compound, symmetry, case, theory, remark, result
kagome FeSn, -, at 300 kelvin, r2SCAN meta-GGA, -, median free path of the heat carriers 18 nm; median phonon group velocity (heat-carrying modes) 2.2 km/s; median relaxation time τ of the heat carriers 8.8 ps
CrVAsO6, "P42nm, No. 102", -, r²SCAN+U, -, net magnetization 0.00 Bohr magnetons per atom
Sr6YGa(BO3)6, R-3, at 300 K, r2SCAN meta-GGA, -, third- to second-order force ratio F3/F2 in percent at classical thermal displacements 14; percentage of the inverse lifetime of heat-carrying phonons due to four-phonon collisions 9; Wigner coherence term as a percentage of total κL 19
α-SrUO4, -, -, r2SCAN meta-GGA, -, maximum polar-mode LO frequency ωLO 751 cm⁻¹
La8GeAs3Se4, "R-3m, No. 166", -, r2SCAN meta-GGA, -, energy below which phonons contribute half of the electrical resistivity at 77 K 14 meV
MnTi(BO3)2, "R-3, No. 148", -, r²SCAN+U, -, 298 K rms displacement ⟨u_c²⟩^(1/2) of manganese atoms 0.077 angstrom; rms displacement of Mn perpendicular to c at 298 K 0.077 angstrom; 298 K rms displacement ⟨u_c²⟩^(1/2) of titanium atoms 0.066 angstrom; rms displacement of Ti perpendicular to c at 298 K 0.060 angstrom; 298 K rms displacement ⟨u_c²⟩^(1/2) of boron atoms 0.076 angstrom; rms displacement of B perpendicular to c at 298 K 0.064 angstrom
CuAlTeSe, "Cc, No. 9", -, r²SCAN + SOC, -, intrinsic electrical conductivity in the most conductive direction divided by the relaxation time at 900 K 0.00056 ×10¹⁸ per Ω m s; undoped electrical conductivity over relaxation time along the second principal axis at 900 K 0.00053 ×10¹⁸ per Ω m s; smallest principal value of intrinsic σ/τ at 900 K 0.00051 ×10¹⁸ per Ω m s
CaIr2P2, P3221, -, r2SCAN meta-GGA, -, root-mean-square displacement of Ca along one axis at 298 K 0.097 angstrom; root-mean-square displacement of Ir along one axis at 298 K 0.066 angstrom; root-mean-square displacement of P along one axis at 298 K 0.070 angstrom
Sc2V3O8, "P-1, No. 2", -, r²SCAN+U, -, vibrational contribution to the free energy at 50 K 72 meV/atom; vibrational contribution to the free energy at 100 K 71 meV/atom; vibrational contribution to the free energy at 200 K 65 meV/atom; vibrational contribution to the free energy at 298 K 52 meV/atom; vibrational contribution to the free energy at 600 K -22 meV/atom; vibrational contribution to the free energy at 1000 K -175 meV/atom
Al2BiP, "I-42d, No. 122", -, r²SCAN+rVV10 and r²SCAN, signs depend on the cell's orientation, piezoelectric strain coefficient d14 2.2 pC/N; piezoelectric strain coefficient d36 2.7 pC/N
AgAlS2, "Pna21, No. 33", -, r2SCAN meta-GGA, -, static dielectric constant 7.6
Sr2HfVO6, C2/m, -, r²SCAN+U and HSE06, -, frequency of the strongest IR mode 161 cm⁻¹; infrared intensity IIR of the strongest IR-active phonon 2257 km/mol; total IR intensity 14968 km/mol; maximum polar-mode LO frequency ωLO 801 cm⁻¹
ScIn(AsO4)2, "I-4m2, No. 119", -, r2SCAN meta-GGA, signs depend on the cell's orientation, SHG coefficient d31 1.19 pm/V
CuAlCr4Se8, F-43m, at 600 K, r2SCAN meta-GGA, -, frequency at 50% cumulative lattice thermal conductivity for 100 nm grains 56 cm⁻¹; frequency at 90% cumulative lattice thermal conductivity for 100 nm grains 118 cm⁻¹
Ba2Sb2O2Se3, "C2/m, No. 12", -, r²SCAN + SOC, "The undoped crystal's own electrons and holes change the coefficient by 10 μV/K or more up to 10¹⁸ per cm³ at 900 K, and the second set's often at heavier doping and lower temperature too. Those values hang on the gap, and on giving electrons and holes the same relaxation time. r2SCAN usually makes a gap too narrow. HSE06 gives these bands a gap of 1.39 eV", "S (undoped, highest-σ direction, 600 K) -575 uV/K; S (undoped, highest-σ direction, 900 K) -366 uV/K; zero-doping Seebeck coefficient at 600 K in the second most conductive principal direction 914 uV/K; zero-doping Seebeck coefficient at 900 K in the second most conductive principal direction 696 uV/K; Seebeck coeff. (intrinsic, 3rd most conductive direction, 600 K) 764 uV/K; Seebeck coeff. (intrinsic, 3rd most conductive direction, 900 K) 588 uV/K"
ZnIr2S4, "Fd-3m, No. 227", -, r2SCAN meta-GGA, -, r²SCAN-calculated energy gap at room temperature 1.13 eV